{"compound": "K2NiP2", "space_group": "Cmcm", "method": "DFT-r2SCAN", "ion-clamped dielectric constant": 7.27, "frequency of the lowest-lying optical mode [1/cm]": 83, "highest optical phonon frequency for q → 0 including the nonanalytic term [1/cm]": 503, "maximum refractive index n over all polarization directions": 3.27, "mean Born dynamical charge on Ni [e]": -0.45}
{"compound": "ScNiP", "space_group": "F-43m", "method": "DFT-HSE06", "theoretical band gap [eV]": 0.89}
{"compound": "Sc3Be8Si2P6", "space_group": "P-3m1", "method": "DFT-r2SCAN", "r2SCAN electron-phonon resistivity at 300 K in the lowest-resistivity direction [μΩ-cm]": 31.34, "ρ_max/ρ_min over crystal directions in r2SCAN": 1.18, "phonon-limited resistivity at 77 K from the Ziman formula (r2SCAN) [μΩ-cm]": 2.71, "phonon-limited TCR at 300 K [% per K]": 0.446, "Drude relaxation time at 300 K (r2SCAN) [fs]": 18.0, "unscreened plasma frequency ω_p from the r²SCAN functional [eV]": 2.87}
{"compound": "VTc", "space_group": "Pm-3m", "method": "DFT-r2SCAN", "line resistivity at 8 nm linewidth and 300 K (square cross-section, r2SCAN) [μΩ-cm]": 20.1}
{"compound": "rock-salt LuSe", "space_group": "Fm-3m", "method": "DFT-PBEsol", "resistivity anisotropy ρ_max/ρ_min": 1.00, "minimum eigenvalue of the electron-phonon resistivity tensor ρ_e-ph at 300 K [μΩ-cm]": 34.02, "ρ(300 K) for 8 nm × 8 nm wire [μΩ-cm]": 41.9, "Drude transport lifetime τ_tr at T = 300 K [fs]": 3.1, "plasma frequency (PBEsol) [eV]": 6.85, "electron-phonon resistivity at 77 K in the Ziman approximation [μΩ-cm]": 7.77}
{"compound": "ordered SrMg0.75Hg0.25", "space_group": "Im-3m", "method": "DFT-r2SCAN", "cell volume per atom [Å^3/atom]": 35.2}
{"compound": "Ti3Se2S4", "space_group": "C2/m", "method": "DFT-r2SCAN", "cell volume per atom [Å^3/atom]": 21.4}
{"compound": "Nb2Be2Ge", "space_group": "P4/mbm", "method": "DFT-r2SCAN", "crystal density [g/cm³]": 6.98, "formation energy ΔE_cp relative to the most competing phases [meV/atom]": 170, "cohesion energy [eV/atom]": 5.12, "total density of states (TDOS) at E_F [per eV per atom]": 0.52}
{"compound": "ZrMo3", "space_group": "Pm-3n", "method": "DFT-r2SCAN", "net magnetic moment μ [μB per atom]": 0.00}
{"compound": "Pb3Hf2O7", "space_group": "Fmm2", "method": "DFT-HSE06", "cell volume per atom [Å^3/atom]": 15.5}
{"compound": "La2AsI2", "space_group": "P-3m1", "method": "isotropic Eliashberg theory in PBEsol", "isotropic Eliashberg T_c [K]": 0.0}
{"compound": "Bi2MgTiO6", "space_group": "P21/c", "method": "DFT-r2SCAN", "crystal density [g/cm³]": 8.07, "formation energy ΔE_cp relative to the most competing phases [meV/atom]": 33, "cohesion energy [eV/atom]": 5.03}
{"compound": "PbSn2Cl6", "space_group": "P212121", "method": "r2SCAN+rVV10", "net magnetic moment μ [μB per atom]": 0.00}
{"compound": "Li3NbO4", "space_group": "P63mc", "method": "r2SCAN+rVV10", "heat of formation [eV/atom]": -2.63}
{"compound": "Ba5Nb8O18", "space_group": "P4/mmm", "method": "r2SCAN, for the best-conducting or the mean polarisation", "remark": "above a zero of ε1 at 1.52 eV that is too damped to count", "lowest plasmon energy for the most conductive or the average polarisation [eV]": 13.46}
{"compound": "Mg2In3N2", "space_group": "I4/mmm", "method": "r2SCAN+rVV10", "crystal density [g/cm³]": 5.12, "cohesion energy [eV/atom]": 3.41, "total density of states (TDOS) at E_F [per eV per atom]": 0.216}
{"compound": "Rb2SrCl4", "space_group": "I4/mmm", "method": "r2SCAN+rVV10", "cell volume per atom [Å^3/atom]": 28.8}
{"compound": "Rb3TbF6", "space_group": "R3", "method": "DFT-HSE06", "remark": "4f levels left out", "theoretical band gap [eV]": 8.21}
{"compound": "TlAlO2", "space_group": "Fd-3m", "method": "r2SCAN, averaged at 300 K", "average hole effective mass [m0]": 2.16}
{"compound": "BeAlF5", "space_group": "Cc", "method": "r2SCAN+rVV10", "remark": "without LO-TO splitting", "highest phonon wavenumber at q = 0 (without LO–TO splitting) [1/cm]": 863}
{"compound": "ordered chalcopyrite ZnSnP2", "method": "DFT-HSE06", "theoretical band gap [eV]": 1.74, "lab value": "band gap 1.66 eV (chalcopyrite, at Γ)"}
{"compound": "TlAgI2", "space_group": "I4/mcm", "method": "r2SCAN+rVV10, averaged at 300 K", "average hole effective mass [m0]": 0.84}
{"compound": "Zn8Ga", "space_group": "P-31m", "method": "DFT-r2SCAN", "crystal density [g/cm³]": 7.29, "formation energy ΔE_cp relative to the most competing phases [meV/atom]": 44, "cohesion energy [eV/atom]": 1.58, "total density of states (TDOS) at E_F [per eV per atom]": 0.27}
{"compound": "SbBr3", "space_group": "R-3", "method": "r2SCAN+rVV10", "static dielectric constant κ": 9.8, "lab value": "SbBr3 (P212121): static permittivity 5.1 (at 3.75e8 Hz)"}
{"compound": "Ba7Be2O6Te3", "space_group": "R-3m", "method": "DFT-r2SCAN", "heat of formation [eV/atom]": -2.59}
{"compound": "ordered BaIn1.5Ga0.5", "space_group": "Cm", "method": "DFT-r2SCAN", "crystal density [g/cm³]": 6.15, "formation energy ΔE_cp relative to the most competing phases [meV/atom]": 22, "cohesion energy [eV/atom]": 2.96, "total density of states (TDOS) at E_F [per eV per atom]": 0.18}
{"compound": "RbCuZrTe3", "space_group": "Cmc21", "method": "DFT-HSE06", "cell volume per atom [Å^3/atom]": 31.7}
{"compound": "ScTi4CN4", "space_group": "R-3m", "method": "DFT-r2SCAN", "crystal density [g/cm³]": 5.09, "formation energy ΔE_cp relative to the most competing phases [meV/atom]": 11, "cohesion energy [eV/atom]": 6.76, "total density of states (TDOS) at E_F [per eV per atom]": 0.35}
{"compound": "hexagonal Laves phase ScOs2", "method": "DFT-r2SCAN", "heat of formation [eV/atom]": -0.42}
{"compound": "Sc2NbC2", "space_group": "P3m1", "method": "r2SCAN+rVV10", "crystal density [g/cm³]": 4.72, "cohesion energy [eV/atom]": 6.82, "total density of states (TDOS) at E_F [per eV per atom]": 0.35}
{"compound": "potarite (PdHg)", "space_group": "P4/mmm", "method": "r2SCAN with the coupling to phonons", "linear specific heat coefficient at the r2SCAN level [mJ/(mol K²)]": 1.32}
{"compound": "NbSb2", "space_group": "C2/m", "method": "r2SCAN+rVV10", "crystal density [g/cm³]": 8.22, "cohesion energy [eV/atom]": 4.46, "total density of states (TDOS) at E_F [per eV per atom]": 0.119, "lab value": "density 8.22 g/cm³ (monoclinic)"}